compound, system, theory, remark, nuclear quadrupole coupling constant C_Q of ¹⁷O [MHz]
"a-InGaZnO4 (low density, 5.24 g/cc)", "O atom (bonded to 2 Ga and 1 Zn; 2.37 Å from the defect) at interstitial H (charge -1; as a hydroxyl; nearest metals In at 2.6 Å, Zn at 2.6 Å, Ga at 3.0 Å, Ga at 3.0 Å and Ga at 3.1 Å)", LAK on r2SCAN geometries, "such values missed their lab check; a learned potential made the glass; metals trap two of the electrons, and in HSE06 such forms are almost never as stable as charge +1", -3.03